DFT results

We ran r2SCAN+rVV10 with HSE06 band edges on the La2TiO5 (001)/CdTe (110) heterojunction and found that its valence offset (film less substrate) is -2.12 eV and its conduction offset (film less substrate) is 1.68 eV. When TiC(111)/4H-SiC(0001) interface with Ni substituted for Ti (3.05×10¹⁴ cm⁻²) is calculated with HSE (remark: the cell has a built-in field; a lone dopant may differ; an idealized interface; the same calculation in r2SCAN failed its lab check on Si and Ge), the electron barrier is 1.05 eV and the hole barrier is 2.09 eV.